Simulation summary

- anatase TiO₂ (I4₁/amd, No. 141), nitrogen replacing oxygen (N_{O}), M_tot = 1 μ_B at q = +4, M_tot = 2 μ_B at q = +3, metastable state at q = +4: HISS (remark: it has rearranged away from the named sites; one charge is never the lowest (negative U); such values missed their lab check) vertical absorption energy for exciting an electron from the defect at charge +3 to the conduction band 4.30 eV
- monoclinic ZrO₂, titanium replacing zirconium (Ti_{Zr}), N↑ − N↓ equivalent to 1 μB at q = +1 and 0 μB at q = 0: HISS (remark: the same atoms are lower as another defect; the host also self-traps holes; such values missed their lab check) vertical photoionization energy for hole emission from charge state +1 2.47 eV
- monoclinic Ga₂O₃, pair made of calcium replacing gallium and an oxygen vacancy defect (Ca_{Ga}–v_{O}), mean bond lengths 1.91 Å to the 3 Ga neighbours of the O site and 2.00 Å to the 6 O neighbours of the Ga site, net magnetization 0 μB at charge +1 and 1 μB at charge 0: HSE06 (remark: one charge is never the lowest (negative U); such energies were too low in their lab check) vertical absorption energy for exciting an electron from the defect at charge 0 to the conduction band 2.76 eV
- baddeleyite-type HfO₂, pair made of lutetium replacing hafnium and lutetium replacing hafnium (Lu_{Hf}–Lu_{Hf}), M_tot = 1 μ_B at q = -1, M_tot = 0 μ_B at q = -2, metastable state at q = -1: HISS (remark: one charge is never the lowest (negative U); the pair isn't bound at some charges; the host also self-traps holes; such values missed their lab check) vertical photoionization energy for hole emission from charge state -1 2.70 eV